DFT results

* amorphous InGaZnO4, O atom (of a hydroxyl; neighbours Ga at 1.87 Å (which has 4 O), In at 2.27 Å (5 O); H at 0.993 Å; 0.99 Å from the defect) at an O vacancy holding two H (charge +2; as one H on metal and a hydroxyl; the missing O was bonded to 3 In and 1 Ga; nearest metals In at 2.1 Å, In at 2.2 Å, Ga at 2.3 Å, In at 2.4 Å and Ga at 3.4 Å): LAK on r2SCAN geometries (remark: such values missed their lab check; a learned potential made the glass) ¹⁷O QCC (C_Q) 5.50 MHz, EFG tensor asymmetry 0.84
* the gas-phase reaction HfPhCl3 → HfCl3 + Ph: r2SCAN-D4//PBE0-D3(BJ) (remark: not checked against measurements) BDE at 298 K 340.6 kJ/mol
* Mo(cyclo[CCHCHCHCH])Cp adsorbed on Si-terminated hexagonal MoSi2(10-11): RPBE//rev-vdW-DF2 (remark: the same calculation in rev-vdW-DF2 missed its lab check) E$_{form}$ (ref. Mo(s), CH$_{4}$(g), H$_{2}$(g)) 12.47 eV
* a-Si$_{3}$N$_{4}$ with 4.3 NH$_{2}$/nm² and 4.3 NH/nm², reaction N-H* + Ru(tmm)(CO)3 → N-Ru(CO)3(tmm·H)* (Ru(tmm)(CO)3 = tricarbonyl(trimethylenemethane)ruthenium) at a full inhibitor layer of trichloro(propyl)silane (bound by Si(nPr)Cl3 + H* → SiC3H7Cl2* + HCl; 2.6 per nm²), less one molecule per cell,, in-plane cell area 1.16 nm², pressure of the gas 10 Pa: transition-state theory on rev-vdW-DF2//r2SCAN+rVV10 (remark: not checked against measurements; from a constrained structure, not a true saddle; its edge-sharing tetrahedra may be unusually reactive; one patch of a glass that a learned potential made; the product can fall back, so it assumes a further step that takes 1 s; the slab has a lower form; the true top may be higher; with estimated vibrations) log10 of the net rate per site in s⁻¹ at 150 °C, for this reaction in the absence of competing ones -25.0, log10 of the net rate per site in s⁻¹ at 250 °C, for this reaction in the absence of competing ones -22.9, log10 of the net rate per site in s⁻¹ at 350 °C, for this reaction in the absence of competing ones -21.3
* BeO in P63mc, I1 stacking fault on (0001), under 3% tensile strain along the plane's normal, counting the work against that constant stress, repeated every 47 Å: r²SCAN (remark: not checked against measurements) theoretical BGN 0.024 eV, valence band maximum relative to that of the perfect crystal 0.016 eV, CBM shift relative to the perfect crystal -0.008 eV
* rutile MgF$_{2}$, point defect Y$_{Mg}$, under the most favourable growth conditions for the dopant, Δμ_Y = -0.69 eV and Δμ_Mg = 0 eV relative to the elemental phases: r2SCAN with HSE06 band edges (remark: not checked against measurements) ΔE$_{f}$(q = +1) with the Fermi energy at the VBM -5.88 eV, formation energy ΔE$_{f}$ with the Fermi level at the center of the bandgap -1.15 eV
* reaction Ir(Me-amd)(CO)2* → Ir(CH3NC(CH3)NCH2)(CO)2* + H* on Al/Ir-terminated IrAl(110), Me-amd: N,N'-dimethylacetamidinate: harmonic transition-state theory on optB88-vdW//rev-vdW-DF2 (remark: the same calculation in rev-vdW-DF2 missed its lab check on barriers) lg(k$_{fwd}$/s⁻¹) at 200 °C 6.9, lg(k$_{fwd}$/s⁻¹) at 300 °C 8.2, lg(k$_{fwd}$/s⁻¹) at 400 °C 9.0, log10 k$_{b}$ (s⁻¹ per site, unit coverages) at 300 °C 6.4, log₁₀ of the surface reaction probability per collision from the gas phase at 300 °C 0.0
* COOH_ad → CO$_{2}$_ad + H_ad on Al-terminated γ-TiAl (110): harmonic transition-state theory on optB88-vdW//rev-vdW-DF2 (remark: the same calculation in rev-vdW-DF2 missed its lab check on barriers) lg(k$_{fwd}$/s⁻¹) at 200 °C 8.2, lg(k$_{fwd}$/s⁻¹) at 300 °C 9.0, lg(k$_{fwd}$/s⁻¹) at 400 °C 9.6, log10 k$_{b}$ (s⁻¹ per site, unit coverages) at 300 °C -1.4